Calculated properties

Compound, System, Method, Transition level above valence band (+1/0) [eV], Transition level below conduction band (+1/0) [eV]
silicon-I, Agᵢ defect, r2SCAN with HSE06 band edges, 1.12, 0.03